Formula	Space group	System	Functional	Remark	Result
a-TiO2 (4.1 OH/nm²)	-	reaction C2H5O* + H2 → EtOH + H* at a full inhibitor layer of ethanol (bound by EtOH + OH* → C2H5O* + H2O; 4.1 per nm²), 1.46 nm² cell	r2SCAN+rVV10	one patch of a glass that a learned potential made	H–O separation at the saddle point for the bond that forms 1.20 Å; H–Ti separation at the saddle point for the bond that forms 1.94 Å; transition-state distance of the cleaved H-H bond 1.04 Å; O–Ti separation at the saddle point for the bond that breaks 2.13 Å; lower bound on the magnitude of the imaginary vibrational frequency at the transition state 1040 1/cm; ΔE_ZPE of the transition state with respect to the isolated reactants 0.12 eV
amorphous SiO2 with 4.1 OH per nm²	-	band of the antisymmetric Si-O stretch of O bonded to two Si (one mode per cell) at the reacting site after the step O-H* + SiH2I2 → O-SiH2I* + HI, 1.5 nm² cell	r2SCAN+rVV10	such values missed their lab check in r2SCAN+rVV10; one small patch, and a learned potential made the glass; the product may have lower forms	band position (harmonic approximation) 1141 1/cm; harmonic wavenumber ν̃ of the deuterated analogue (D instead of H) 1136 1/cm
one Sc atom on a free-standing h-BN monolayer with a four-atom vacancy (one B atom plus its three nearest neighbors removed)	-	where it lands	r2SCAN+rVV10	-	Bader charge on the Sc atom 1.48 e; site-projected moment of Sc (Hirshfeld scheme) 0.39 μ_B; net magnetic moment (spin) 1 μ_B; shortest Sc-B distance 2.32 Å; shortest Sc-N distance 2.54 Å
aqueous [GeF4(H2O)2]	-	octahedral, singlet	B3LYP-D4/C-PCM with no outer waters	-	O-H bond distance (most positive H) 0.975 Å; vibrational zero-point energy 155.9 kJ mol⁻¹; CN(Ge) 6
Si–N bond-breaking reaction between HF2⁻ and a cluster mimicking silicon nitride (Si(NH2)(OH)2-NHSiH3) under aqueous conditions	-	3 further explicit waters, etchant at 1 mol/L, associative path	PBE0-D3(BJ)/SMD//B3LYP-D4	this method missed its lab check	Gibbs free energy of the product complex relative to the separated reactants at 25 °C -41.1 kJ mol⁻¹
diffusion of the Si vacancy along the coincidence interface of B20 CoSi(001) with TiN(001)	-	matched at 4:9 surface cells, rotated by 0°, TiN strained by -2.4% and -2.4%	PBEsol	the same calculation in r2SCAN missed its lab check; an idealized interface; not relaxed in its magnetic state; the interface was relaxed in a higher electronic state	barrier height for diffusive migration along [100] 1.64 eV; barrier height for diffusive migration along [010] 1.39 eV; excess migration barrier over bulk for the easiest direction 0.36 eV; migration barrier in the easiest direction minus the bulk's, plus the segregation energy -1.08 eV
Cp adsorbed on Ni/Si-terminated NiSi(111) precovered with 13.0 Si per nm²	-	1.16 nm² cell	r2SCAN+rVV10//rev-vdW-DF2	the same calculation in rev-vdW-DF2 missed its lab check on clean surfaces	energy of formation from CH4(g) and H2(g) 5.88 eV; weakening of adsorption relative to the clean surface (positive if weaker) 1.13 eV
monoclinic ZrO2	P21/c	Si on O's site, on the 4e site with 3 Zr + 1 O neighbours at a mean 2.21 Å	r2SCAN with HSE06 band edges	an unsure finite-size correction; such peaks were too low in GaN	PL band maximum ħω_max for radiative capture of a CBM electron in charge state +5 1.43 eV
amorphous Ga-Zn oxide (Ga:Zn = 5:1)	-	O atom (neighbours Ga at 1.84 Å (which has 5 O), Ga at 1.84 Å (4 O), Ga at 2.07 Å (4 O); 2.46 Å from the defect) at an O vacancy holding one H (charge -1; as H on metal; the missing O was bonded to 3 Ga; nearest metals Ga at 1.5 Å, Ga at 1.7 Å, Ga at 1.9 Å, Ga at 3.3 Å and Ga at 3.5 Å)	r2SCAN	such values missed their lab check; a learned potential made the glass; metals trap two of the electrons, and in HSE06 such forms are almost never as stable as charge +1	NQCC C_Q for ¹⁷O 5.30 MHz; electric-field-gradient (EFG) asymmetry η 0.76
CdS	F-43m	inclusion of four hexagonally stacked layers on (111), both faces together	r2SCAN	not checked against measurements	fault energy per unit area -22.9 mJ/m²; unrelaxed fault energy -22.7 mJ/m²
the Σ59 (7-13)[11-2] symmetric tilt grain boundary in CsCl-type NiAl	-	-	PBEsol	not checked against measurements	grain-boundary energy, γGB 1.223 J m-2
pair of neutral Sc and In atoms in vacuum	-	lowest electronic state found, relative to the separate atoms	scalar-relativistic PBE0	not checked against measurements; the basis may hold a barely bound electron too tightly	interaction energy at a separation of 0.25 Å 10569.8 eV
4H-silicon carbide	P63mc, no. 186	interstitial H atom, net spin 1 μB at charge 0 and 0 μB at charge -1, in a metastable form at charge -1	HISS	one charge is never the lowest (negative U); such values missed their lab check	Franck–Condon shift dFC in charge state 0, from the geometry of charge state -1 0.75 eV; Huang–Rhys factor S for relaxation in charge state 0 from the geometry of charge state -1 11; energy of the effective phonon mode at charge 0, 1D configuration coordinate for the 0/-1 transition 66 meV; Franck–Condon shift dFC in charge state -1, from the geometry of charge state 0 0.84 eV; Huang–Rhys factor S for relaxation in charge state -1 from the geometry of charge state 0 11; energy of the effective phonon mode at charge -1, 1D configuration coordinate for the 0/-1 transition 73 meV
fragmentation of gaseous Ru(PH3) into Ru⁻ and PH3 upon electron attachment	-	-	ωB97M-V//ωB97X-D3(BJ)	not checked against measurements; a species has a lower, rearranged form; an atom's spin-orbit lowering may be too small	thermochemical onset at 0 K 0.31 eV
AuSn	P63/mmc, no. 194	slip by [0001] on (11-20), between atomic planes 2.18 Å apart	RPBE on r2SCAN geometries	not checked against measurements	unstable stacking-fault energy, relaxed only along the normal 379 mJ/m²
a-In-Zn-O (cation ratio In:Zn = 2:1)	-	In atom (bonded to 5 O; 3.77 Å from the defect) at interstitial H (charge -1; as H on metal; nearest metals In at 1.8 Å, In at 1.9 Å, Zn at 2.9 Å, In at 3.0 Å and Zn at 3.4 Å)	LAK on r2SCAN geometries	such values missed their lab check, which had only other elements; a learned potential made the glass; usually not the lowest form at this charge	C_Q(¹¹⁵In) 246 MHz